First-principles data

Ni3Co3Fe2 [Pmc21] by GGA-PBEsol => longest Co–X distance (X = first-shell neighbor) 2.477 Å